Simulation summary

Task: estimate the r²SCAN result for Zr$_{6}$CO$_{2}$ in P-31m.
Answer: interband ε$_{2}$ at 0.5 eV 61, interband ε$_{2}$ at 0.75 eV 40, interband ε$_{2}$ at 1 eV 24, interband ε$_{2}$ at 1.25 eV 16, interband ε$_{2}$ at 1.5 eV 17 and interband ε$_{2}$ at 2 eV 16

Task: estimate the r²SCAN result for CaPt2SnSi in P4/nmm.
Answer: perceptual lightness L* 82, color coordinate a* -1, b* 9 and C* 9

Q: What does r²SCAN give for CrCoH in Pmma?
A: The mean atomic volume is 8.3 Å³ per atom.

Task: estimate the r²SCAN result for Zr$_{2}$NiGeSi in C2/m.
Answer: maximum ρλ over the transport axes 22.6 ×10⁻¹⁶ Ω m²

Task: estimate the r2SCAN+rVV10 result for Nd$_{5}$Sb$_{3}$ in P6$_{3}$/mcm (remark: 4f levels left out).
Answer: calculated energy gap 0.00 eV

Q: What does r²SCAN give for Ga(SO4)(OH) in C2/c?
A: The V$_{zz}$(Ga) is -8.91 ×10²¹ V/m², the Ga-site field-gradient asymmetry parameter is 0.16, the Ga NQCC (absolute value) is 36.8 MHz, the max. NQR freq. (Ga) is 18.5 MHz, the V$_{zz}$(H) is 4.04 ×10²¹ V/m² and the H-site field-gradient asymmetry parameter is 0.13.

Task: estimate the r²SCAN result for La2NBr2F in Ibam.
Answer: Bader volume averaged over La sites 20.4 Å3, Bader volume averaged over N sites 14.4 Å3, Bader volume averaged over Br sites 32.8 Å3 and Bader volume averaged over F sites 13.0 Å3

Q: What does r²SCAN give for Mn4RhS8 in C2/m?
A: The bulk modulus K is 59 GPa.

Task: estimate the r²SCAN result for EuPdSi$_{3}$ in I4mm.
Answer: first-neighbor distance r(Pd–Si) 2.42 angstrom and first-neighbor distance r(Eu–Si) 3.17 angstrom

Task: estimate the r²SCAN result for YAg$_{5}$Al$_{7}$ in Imm2.
Answer: interband ε$_{2}$ at 3 eV 20 and interband ε$_{2}$ at 5 eV 4.3

Task: estimate the r2SCAN+rVV10 result for NaTl$_{2}$CaCl$_{5}$ in Cmc2$_{1}$.
Answer: V$_{zz}$(Na) -0.89 ×10²¹ V/m², Na-site field-gradient asymmetry parameter 0.94, Na NQCC (absolute value) 2.23 MHz, max. NQR freq. (Na) 1.27 MHz, V$_{zz}$(Ca) 1.28 ×10²¹ V/m² and Ca-site field-gradient asymmetry parameter 0.16

Q: What does r²SCAN give for AcBS$_{3}$ in Pna2$_{1}$?
A: The Bader volume averaged over Ac sites is 23.8 Å3, the Bader volume averaged over B sites is 4.3 Å3 and the Bader volume averaged over S sites is 28.9 Å3.

Task: estimate the r²SCAN result for Sc$_{6}$CSe$_{5}$ in C2/m.
Answer: single-crystal elastic constant C46 8.1 GPa

Task: estimate the r²SCAN result for MgCu$_{8}$In$_{3}$ in R3m.
Answer: mean net atomic charge of Mg from Bader analysis 1.61 e, mean net atomic charge of Cu from Bader analysis -0.31 e and mean net atomic charge of In from Bader analysis 0.29 e

Task: estimate the r²SCAN result for W$_{5}$Mo$_{4}$ in C2/m.
Answer: perceptual lightness L* 80, color coordinate a* 0.00, b* 2 and C* 2

Q: What does r²SCAN give for La3PtGa3 in Imm2?
A: The maximum ρλ over the transport axes is 55.9 ×10⁻¹⁶ Ω m² and the current spin polarization is -1 %.